| Formula | Space group | Theory | Remark | Formation energy from the elements [eV/atom] | experiment |
|---|---|---|---|---|---|
| TiNbTa4 | F-43m | MACE-MPA-0 (machine-learned potential) | - | 0.2 | - |
| ordered Rb0.75Na0.25I2 | Cm | rev-vdW-DF2 | doubtful: it includes the strain energy of another functional's geometry | -1.2 | - |
| Ti4ZnSiC2 | P-6m2 | PET-OMat-S (machine-learned potential) | - | -0.7 | - |
| ilmenite-type zinc metatitanate | - | r2SCAN+rVV10 | - | -2.7 | formation enthalpy -309.1 kcal/mol (298 K) |
| Ti6In2CN | Fm-3m | DFT-LDA | - | -0.9 | - |
| InGaBi2 | I-42d | HSE | - | -0.1 | - |
| Ti6SnTe2 | P-62m | GGA-PBEsol | - | -0.4 | - |
| MgTl2Se4 | P-42m | r²SCAN | - | -0.6 | - |
| ordered GaP0.8As0.2 | Imm2 | r²SCAN | - | -0.5 | - |
| Sr5MgN2Sb2 | I4/mmm | DFT-LDA | - | -1.1 | - |
| rubidium potassium sodium fluoride (Rb2KNa3F6) | C2 | GGA-PBEsol | - | -2.6 | - |
| lithium potassium molybdenum oxide (LiKMoO4) | I-4 | BEEF-vdW | - | -2.2 | - |
| intermetallic LaTi2CoPd | I4mm | GGA-PBEsol | - | -0.4 | - |
| rhodium nickel silicide (RhNiSi4) | R-3m | PET-OMat-S (machine-learned potential) | - | -0.4 | - |
| intermetallic Mg3Ir2Ag | P4/mmm | r²SCAN | - | -0.3 | - |
| ordered LiGaSe0.5Te1.5 | C2 | HSE | - | -0.8 | - |
| AlBAs2 | Pmn21 | r2SCAN+D3(BJ)+SOC | - | -0.1 | - |
| In2Ga3P3TeSe2 | Pmm2 | HSE | doubtful: it includes the strain energy of another functional's geometry | -0.5 | - |
| CsKRb2Te2 | P-3m1 | TM | - | -1.0 | - |
| YNiHgGe2 | I-4m2 | GGA-PBEsol | - | -0.4 | - |
| titanium nitride (Ti3N2) | R-3c | r²SCAN | - | -1.6 | - |
| chalcopyrite zinc silicon nitride | - | GGA-PBEsol | - | -0.9 | - |
| intermetallic La2AgCu | Amm2 | PET-OMat-S (machine-learned potential) | - | -0.2 | - |
| intermetallic RuCuAl2 | Cm | HSE | doubtful: it includes the strain energy of another functional's geometry | -0.6 | - |